DFT results

Within N12, TiRuAl2 (space group Fm-3m) (on the lattice of TiAgAl2) is found to have a density of states within about 0.2 eV of the Fermi energy of 1.574 states/eV per atom, an average Fermi velocity of 1.842 10⁵ m/s and a largest local magnetic moment (spin contribution) of 0.004 Bohr magnetons.

rhombohedral Lu2PbI2 (lutetium lead iodide) (space group R-3m) (-1.5% biaxial strain parallel to (0001)) was studied in DFT-LDA, where its density of states within about 0.2 eV of the Fermi energy equals 0.203 states/eV per atom.

tetragonal Ca2IrAgC (calcium iridium silver carbide) (space group P4/mmm) was studied in SCAN, where its density of states within about 0.2 eV of the Fermi energy equals 0.336 states/eV per atom.

orthorhombic ZnPt2In intermetallic (space group Pmm2) was studied in hybrid DFT (HSE06), where its density of states within about 0.2 eV of the Fermi energy equals 0.223 states/eV per atom and its average Fermi velocity equals 12.81 10⁵ m/s.

Within DFT (PBEsol), trigonal TiNbP2 (titanium niobium phosphide) (space group P-3m1) is found to have a density of states within about 0.2 eV of the Fermi energy of 0.722 states/eV per atom, an average Fermi velocity of 3.134 10⁵ m/s, a VRH shear modulus G of 101.5 GPa, a Young's modulus (Voigt–Reuss–Hill average) of 253.2 GPa, a c11 of 236.7 GPa and a c12 of 81.48 GPa.

Within DFT (r2SCAN), tetragonal LaAg2Al2 intermetallic (space group I4/mmm) (uniaxial [110] strain of +3%, laterally clamped) is found to have a density of states within about 0.2 eV of the Fermi energy of 0.549 states/eV per atom, a strain energy per atom of 6.269 meV/atom and a σ (uniaxial, tension positive) of 3.008 GPa.

Within DFT (PBEsol), α-TiAu (+2.4% uniaxial deformation along [001]) is found to have a density of states within about 0.2 eV of the Fermi energy of 0.518 states/eV per atom, an average Fermi velocity of 4.326 10⁵ m/s, a strain energy per atom of 3.583 meV/atom and a σ (uniaxial, tension positive) of 2.736 GPa.

Within DFT-LDA, B3GaP4 (space group P3m1) is found to have a density of states within about 0.2 eV of the Fermi energy of 0.107 states/eV per atom.

Within DFT (r2SCAN), trigonal Ta4Ti2C3 (tantalum titanium carbide) (space group P3m1) is found to have a density of states within about 0.2 eV of the Fermi energy of 0.697 states/eV per atom.

Within DFT (r2SCAN), cubic NbOs3 intermetallic (space group Pm-3m) is found to have a density of states within about 0.2 eV of the Fermi energy of 0.997 states/eV per atom and an average Fermi velocity of 5.119 10⁵ m/s.

Within hybrid DFT (HSE06), MoRh2Zn (space group P4/mmm) is found to have a density of states within about 0.2 eV of the Fermi energy of 0.464 states/eV per atom, an average Fermi velocity of 6.766 10⁵ m/s, a VRH shear modulus G of 117.5 GPa, a Young's modulus (Voigt–Reuss–Hill average) of 301.9 GPa, a c11 of 426.9 GPa and a c12 of 121.1 GPa.

Within HSEsol, tetragonal YCuIn5 intermetallic (space group P4/mmm) is found to have a density of states within about 0.2 eV of the Fermi energy of 0.307 states/eV per atom.